| Formula | Space group | System | expt. | Functional | Remark | Result |
|---|---|---|---|---|---|---|
| Ir8Ge | I4/mmm | - | - | SevenNet-l3i5 (machine-learned potential) | - | volume 15 Å³ per atom |
| C4H3Cl2NS | P21/c | 3 GPa | - | TASK | - | computed smallest direct gap 3.508 eV |
| Rh5AgP | P4/mmm | - | - | PET-OMat-S (machine-learned potential) | - | bulk modulus 198 GPa |
| γ′-trinickel aluminide | Pm-3m | uniaxially strained by +0.8% along [111] | unstrained Ni3Al (Cu3Au type, Pm-3m): band gap = 0 eV (a metal, no gap) | hybrid DFT (HSE06) | - | computed band gap 0.0 eV |
| ZrCrAl6 | P4/mmm | - | - | PBEsol+DMFT | - | largest lasting moment of a d shell in the paramagnet 1.833 μB; largest instantaneous moment of a d shell 2.599 μB |
| L10 NiPt | P4/mmm | +2.4% biaxial strain in the (100) plane, other dimensions held | unstrained Pt0.5Ni0.5 (alloy, disordered fcc, Fm-3m): band gap = 0 eV (a metal, no gap) | r2SCAN+SOC | - | computed band gap 0.0 eV |
| CsTl2TaSe4 | I-42m | - | - | hybrid DFT (HSE06) | doubtful | electron effective mass 1.11 electron masses |
| PbMgSe2 | Pmc21 | in the PbCdSe2 lattice | - | DFT (r2SCAN) | - | hole mass (harmonic mean over directions) 0.814 m_e; median energy of the optical transitions 4.808 eV |